First-principles data

## TiN (titanium nitride) (Fm-3m, no. 225), interstitial cadmium (Cd<sub>i</sub>) diffusion
r2SCAN results
Bader charge of Cd (in the lowest state): 0.88 e
magnetic moment of Cd (in the lowest state): 0 μB
relaxation volume (in the lowest state): 28.4 Å³
shortest Cd-N distance (in the lowest state): 2.06 Å
shortest Cd-Ti distance (in the lowest state): 2.32 Å

## TiSi<sub>2</sub> (titanium disilicide) (Cmcm, no. 63), cadmium substitutional on titanium (Cd<sub>Ti</sub>)
r2SCAN results
Bader charge of Cd: 0.45 e
magnetic moment of Cd: 0 μB
relaxation volume: 12.2 Å³
shortest Cd-Si distance: 2.66 Å
shortest Cd-Ti distance: 3.29 Å